r²SCAN gives the (11-20) surface of MgCdSTe (R3m) (4.3 Å slab) a computed minimum direct band gap of 3.034 eV.